DFT results

We ran DFT (LDA) on a two-dimensional (2D) nanosheet of CaCdBr4 (space group C2/m) (1L) and found that its ionization potential (IP) is 7.58 eV.

When a MoSi2-type Au2Al(001) slab (space group I4/mmm) (13.1 Å thick film) is calculated with PW91, the DOS within ~0.2 eV of E_F is 0.254 states/eV per atom.

When the (100) surface of ZrTiSi2 (space group Pmn21) (7.5 Å film) is calculated with DFT (LDA), the DOS within ~0.2 eV of E_F is 0.589 states/eV per atom.

We ran DFT-PBEsol on a SnGeSeTe(11-20) slab (space group R3m) (4.2 Å thick film) and found that its surface energy is 0.27 J/m².

We ran PBE0@PBE on a LaSi2NbO8(100) slab (space group I-4m2) (7.0 Å thick film) and found that its ionization potential (IP) is 8.71 eV.

We ran DFT-PBEsol on the neutral Pt_Se defect in PtSeTe (space group P3m1) (27-atom simulation cell) and found that its average nearest-neighbor outward relaxation at the defect site is -0.025 Å and its displacement d_max of the most displaced host atom is 0.164 Å.

When the (11-20) surface of Ga2AsSb (space group P3m1) (6.3 Å film) is calculated with DFT-PBE, the surface energy is 0.41 J/m².

We ran DFT (r2SCAN) on the Cd_Zn defect (site 3 of 3) in MgHg2Zn3S6 (space group Cm) (substituted fraction x = 1/6) and found that its substitution energy E_sub is 0.42 eV.

When a BeZnSnGeP4(100) slab (space group I-4) (10.8 Å thick film) is calculated with revPBE (remark: doubtful: the gap is so narrow that the bands may be crossed or inverted), the computed minimum direct energy gap is 0.330 eV.

We ran DFT-PBEsol on 3C-germanium carbide and found that its mean high-frequency relative permittivity is 7.954, its polarization-averaged long-wavelength refractive index is 2.820 and its n_e − n_o is 0.000.

When AuCuSnBi (space group P3m1) is calculated with PBE+D3, the DOS within ~0.4 eV of E_F is 0.377 states/eV per atom.

We ran r²SCAN+D3(BJ) on a two-dimensional (2D) nanosheet of gold(I) sulfate (space group Fddd) (2L) and found that its ionization potential (IP) is 5.85 eV.

We ran DFT-PBE on the (11-20) surface of NiPd (space group R-3m) (5.4 Å film) and found that its net magnetization is 0.57 μB/atom.

When the Mn_Ni defect in CoNi3Si8 (space group Pm-3m) (substituted fraction x = 1/6) is calculated with rSCAN (remark: doubtful: it includes the strain energy of another functional's geometry), the substitution energy E_sub is 0.76 eV.

When a sodium carbide(110) slab (space group I41/acd) (11.8 Å thick film) is calculated with DFT-PBEsol, the ionization potential (IP) is 4.93 eV.

When a sheet of Cr4SO3Br4 is calculated with rev-vdW-DF2 (remark: doubtful), the E_vac − E_CBM is 5.27 eV.